Calculated properties

tetragonal LiLaSb₂ in P4/nmm, no. 129 | r2SCAN+rVV10 | crystal density 6.10 g/cm^3 | cohesive energy E_c 3.92 eV per atom | electronic DOS g(E_F) 0.201 per eV per atom
tetragonal Mo₆ReTc in P4/mmm, no. 123 | r²SCAN | crystal density 11.62 g/cm^3 | cohesive energy E_c 5.92 eV per atom | electronic DOS g(E_F) 0.932 per eV per atom
orthorhombic Cu₂SiTe₃ in Imm2, no. 44 | r2SCAN+rVV10 | crystal density 5.81 g/cm^3 | energy relative to competing phases 21 meV/atom | cohesive energy E_c 3.52 eV per atom | electronic DOS g(E_F) 0.12 per eV per atom; vs measured: Cu2SiTe3 (cubic): density = 5.47 g/cm³ (possibly tetragonal)
rhombohedral RbNaTa₂O₆ in R3m, no. 160 | r²SCAN | crystal density 7.37 g/cm^3 | energy relative to competing phases 32 meV/atom | cohesive energy E_c 6.32 eV per atom
tetragonal Ta₂O₅ in I4₁/amd, no. 141 | r²SCAN | crystal density 7.60 g/cm^3 | energy relative to competing phases -109 meV/atom | cohesive energy E_c 7.39 eV per atom; vs measured: Ta2O5 (phase not stated): density = 8.2 g/cm³ (given as specific gravity); Ta2O5 (rhombic): cohesive energy = 7.1745 eV per atom (0 K)
tetragonal Cr₃NiH₄ in P4/mmm, no. 123 | r²SCAN | crystal density 5.82 g/cm^3 | energy relative to competing phases 40 meV/atom | cohesive energy E_c 3.02 eV per atom | electronic DOS g(E_F) 0.27 per eV per atom
CaNiGa3Ge in I4mm | r²SCAN | crystal density 6.01 g/cm^3 | energy relative to competing phases 75 meV/atom | cohesive energy E_c 3.61 eV per atom | electronic DOS g(E_F) 0.30 per eV per atom
CuScS2 in R-3m | r²SCAN | crystal density 3.30 g/cm^3 | cohesive energy E_c 4.86 eV per atom
Ge3Si2H2I2 in P-3m1 | r2SCAN+D4 | crystal density 4.14 g/cm^3 | energy relative to competing phases 74 meV/atom
hexagonal ErGaO₃ | r²SCAN | crystal density 7.90 g/cm^3 | energy relative to competing phases 22 meV/atom
tetragonal Ca₂Mn₄As₃P in P4mm, no. 99 | r2SCAN+rVV10 | crystal density 4.72 g/cm^3 | energy relative to competing phases 74 meV/atom | cohesive energy E_c 3.96 eV per atom
tetragonal BaSn₂BrF₅ in P4mm, no. 99 | r²SCAN | crystal density 5.50 g/cm^3 | energy relative to competing phases 21 meV/atom | cohesive energy E_c 4.35 eV per atom
SrCuP in P63/mmc | r2SCAN+rVV10 | crystal density 4.93 g/cm^3 | energy relative to competing phases -125 meV/atom | cohesive energy E_c 4.17 eV per atom
TiWB2 in Pmma | r²SCAN | crystal density 10.24 g/cm^3 | energy relative to competing phases 47 meV/atom | cohesive energy E_c 7.05 eV per atom | electronic DOS g(E_F) 0.17 per eV per atom
cubic Laves phase YbRh₂ | r²SCAN | crystal density 12.11 g/cm^3 | energy relative to competing phases -110 meV/atom | cohesive energy E_c 4.95 eV per atom | electronic DOS g(E_F) 2.05 per eV per atom
LaSbO4 in C2/c | r²SCAN | crystal density 6.71 g/cm^3 | energy relative to competing phases 62 meV/atom | cohesive energy E_c 5.49 eV per atom
Ti₅Al₂C₃ MAX phase | r²SCAN | crystal density 4.16 g/cm^3 | energy relative to competing phases 0 meV/atom | cohesive energy E_c 6.19 eV per atom | electronic DOS g(E_F) 0.31 per eV per atom
hexagonal SrO in P6₃/mmc, no. 194 | optB86b-vdW | crystal density 5.02 g/cm^3 | energy relative to competing phases 150 meV/atom; vs measured: SrO (rock salt, Fm-3m): density = 5.009 g/cm³ (polycrystal)
cubic NiZnSb in F4̄3m, no. 216 | r²SCAN | crystal density 8.03 g/cm^3 | energy relative to competing phases -31 meV/atom | cohesive energy E_c 3.13 eV per atom | electronic DOS g(E_F) 0.36 per eV per atom
orthorhombic PdGeSe in Pmn2₁, no. 31 | r2SCAN+rVV10 | crystal density 7.49 g/cm^3 | cohesive energy E_c 4.15 eV per atom | electronic DOS g(E_F) 0.15 per eV per atom
trigonal La₂MgSi₂Te₂ in P3m1, no. 156 | r²SCAN | crystal density 5.10 g/cm^3 | energy relative to competing phases 87 meV/atom | cohesive energy E_c 4.43 eV per atom | electronic DOS g(E_F) 0.28 per eV per atom
ScIrSb in F-43m | r²SCAN | crystal density 9.49 g/cm^3 | energy relative to competing phases -81 meV/atom | cohesive energy E_c 5.54 eV per atom | electronic DOS g(E_F) 0.82 per eV per atom
orthorhombic CaMgGe in Pnma, no. 62 | r²SCAN | crystal density 3.28 g/cm^3 | energy relative to competing phases -93 meV/atom | cohesive energy E_c 3.22 eV per atom
trigonal K₃MgIrH₆ in P312, no. 149 | r²SCAN | crystal density 2.07 g/cm^3 | energy relative to competing phases 89 meV/atom | cohesive energy E_c 2.65 eV per atom | electronic DOS g(E_F) 0.16 per eV per atom
rhombohedral Sr₃SbAs in R3̄, no. 148 | r²SCAN | crystal density 3.75 g/cm^3 | energy relative to competing phases 58 meV/atom | cohesive energy E_c 3.40 eV per atom
Na2SrPt3H9 in P-3m1 | r²SCAN | crystal density 8.05 g/cm^3 | energy relative to competing phases 46 meV/atom | cohesive energy E_c 3.27 eV per atom | electronic DOS g(E_F) 0.12 per eV per atom
trigonal Hg₃AsS₄Cl in P31c, no. 159 | r2SCAN+rVV10 | crystal density 6.34 g/cm^3 | energy relative to competing phases 65 meV/atom | cohesive energy E_c 2.38 eV per atom
hexagonal Pt₂Tl in P6/mmm, no. 191 | GGA-PBEsol | crystal density 16.15 g/cm^3 | electronic DOS g(E_F) 0.66 per eV per atom
tetragonal CaAg₅P in I4/mmm, no. 139 | r²SCAN | crystal density 7.76 g/cm^3 | energy relative to competing phases 57 meV/atom | cohesive energy E_c 3.15 eV per atom | electronic DOS g(E_F) 0.32 per eV per atom
hexagonal MgTiN₂ in P6̄m2, no. 187 | r2SCAN+rVV10 | crystal density 3.71 g/cm^3 | energy relative to competing phases 211 meV/atom | cohesive energy E_c 5.50 eV per atom
CsBaAuHg3 in P3m1 | GGA-PBEsol | crystal density 8.92 g/cm^3 | electronic DOS g(E_F) 0.67 per eV per atom
tetragonal TaAl in P4/mmm, no. 123 | r²SCAN | crystal density 10.43 g/cm^3 | energy relative to competing phases 51 meV/atom | cohesive energy E_c 6.05 eV per atom | electronic DOS g(E_F) 0.37 per eV per atom